rev-vdW-DF2 predicts that the band of the twist of SiH2 bonded to Ge and Si (mixed with the wag of SiH2 bonded to Ge and Si; one mode per cell) at the reacting site after the step Si2H6(g) → Si2H5* + H* (at the two atoms of one dimer (bare Si and bare Ge)) on clean, 2×1-reconstructed (001) face of silicon (simulation cell of 2.4 nm²) (remark: not checked against measurements; the product may have lower forms) has an out-of-plane IR intensity per cell of 0.3 km/mol.

r²SCAN+rVV10 gives the band of the C-C stretch of CH2 bonded to C and Si (mixed with the C-C stretch of CH3 bonded to C; skeletal bend at Si bonded to C and three O; the higher in wavenumber of 2 such; one mode per cell) at the reacting site after the step O-H* + Si(nPr)(OMe)3 → O-Si(nPr)(OMe)2* + MeOH on SiO₂(101) (α-cristobalite, 4.9 single silanols/nm²) (simulation cell of 1.6 nm²) (remark: not checked against measurements; the product may have lower forms) an out-of-plane IR intensity per cell of 0.8 km/mol.

DFT-PBEsol predicts that the band of the symmetric C-H stretch of CH3 bonded to O (3 modes per cell) at the reacting site after the step O-H* + Hf(OMe)4 → O-Hf(OMe)3* + MeOH on hydroxylated α-Al₂O₃(0001) slab bearing 15.3 bridging OH per square nanometer of surface (simulation cell of 1.4 nm²) (remark: not checked against measurements; the product may have lower forms; rough, from few k-points) has an IR band intensity per simulation cell (sum over both field directions parallel to the surface) of 250 km/mol.